First-principles data

hydroxylated monoclinic HfO2(-111), with 2.3 terminal OH, 2.3 bridging OH and 2.3 H2O per nm², etch step *Hf + *OH + HF(g) + NH3(g) → *Hf-F + H2O(g) + NH3(g) (HF turning OH into H2O, with NH3 as the proton's relay), 1.31 nm² cell; r2SCAN+rVV10 (remark: not checked against measurements; a better way to the gas may need less; the product is barely a minimum); desorption energy of both gaseous products: 1.86 eV